Cd2PCl (R3m), (11-20) surface, 8.6 Å film / PBEsol / ionization energy 5.4 eV
Al₂SnSiO₇ (Cm) / PBE / a 6.544 Å / b-axis lattice constant 7.756 Å / lattice constant c 5.305 Å / crystal density 4.099 g/cc / average nearest-neighbour interatomic distance 1.744 Å / average distance d_avg from Sn to the 4 nearest atoms 2.026 Å